{"formula": "Ba4Ge2O", "sg": "P21/m, #11", "xc": "SevenNet-0 (machine-learned potential)", "formation energy [eV/atom]": -1.09}